Computed values

the reaction Ir(C2H4)2Cp(g) + 5/2 CH3CH(CH3)OH(g) → Ir(s) + 5/2 CH3C(CH3)O(g) + 9/2 C2H4(g) | ωB97M-V with measured sublimation enthalpies (remark: this method missed its lab check) | reaction enthalpy at 298 K 1.53 eV
clean (100) facet of TiN, ordered monolayer of the thiol C10H5F17S (R-SH → RS* + ½ H2, R = 1H,1H,2H,2H-perfluorodecyl) | r²SCAN+rVV10 on rev-vdW-DF2 geometries (remark: this kind of calculation missed its lab check) | packing density with the lowest energy per molecule among 2.8, 3.2 and 3.74 3.20 molecules/nm²
a free-standing (100) film of 8 cation layers cut from tetragonal (P42/nmc) Hf0.5Zr0.5O2, indexed on a 3.6 × 3.6 × 5.2 Å cell, Hf and Zr in alternate planes, with 1 H2O taken up on each face per 37 Å² cell | r²SCAN+rVV10 (remark: not checked against measurements; it may have no barrier to the lower form; sensitive to the arrangement of H; only metastable) | mean QTAIM charge of the cations in cation plane 7 from the surface with the higher vacuum level 2.68 e | mean QTAIM charge of the cations in cation plane 8 from the surface with the higher vacuum level 2.63 e
amorphous In-Ga-Zn oxide (In:Ga:Zn = 2:1:2), O atom (bonded to 2 In and 2 Ga; 3.18 Å from the defect) at interstitial H (charge -1; as a hydroxyl; nearest metals Zn at 2.4 Å, Ga at 2.5 Å, Ga at 2.6 Å, In at 2.8 Å and Ga at 2.8 Å) | r2SCAN meta-GGA (remark: such values missed their lab check; a learned potential made the glass; the structure isn't a minimum in HSE06; it may ionize in a larger cell; metals trap two of the electrons, and in HSE06 such forms are almost never as stable as charge +1; includes a lasting rearrangement of the glass) | C_Q(¹⁷O) -2.32 MHz | electric field gradient asymmetry parameter 0.79
Sr interstitial in carbon-doped oxide (SiCOH) with CH3:Si = 2:3, in the +2 charge state, mean over the most stable site of each cell | r2SCAN meta-GGA (remark: this method missed its lab check; the glass is a bond-switching model) | first-neighbour distance of the Sr atom 2.55 Å
gas-phase dissociative ionization e⁻ + WO2H(OiPr) → WO2(OiPr)⁺ + H + 2 e⁻ | PBE0-D3(BJ)//ωB97X-D3(BJ) (remark: not checked against measurements) | thermochemical reaction threshold ΔE(0 K) 11.86 eV
InCl3/Si(100)-p(2×2), clean surface with buckled dimers, coverage 0.85 per nm², reacted: split into In (on Si) and 3 × Cl (on Si), 3 In-Cl bonds opened | HSE06-D3//r²SCAN+rVV10 (remark: the same calculation in r2SCAN+rVV10 missed its lab check; counts from the monomer, though the vapour can be largely dimers; other products may be lower) | reactive adsorption energy from the gas (negative if exothermic) -4.83 eV
CH3N(CH3)CHC(CH2)O(ads) → CH3N(CH2)CHC(CH2)O(ads) + H(ads) on Ni-terminated δ-Ni2Si(100) (axes b < a < c) | harmonic transition-state theory on RPBE//rev-vdW-DF2 | log10 of the forward rate coefficient in s⁻¹ at 200 °C 2.6 | log10 of the forward rate coefficient in s⁻¹ at 300 °C 4.4 | log10 of the forward rate coefficient in s⁻¹ at 400 °C 5.8 | log10 of the reverse rate constant in s⁻¹ at 300 °C, per site at unit coverages 7.2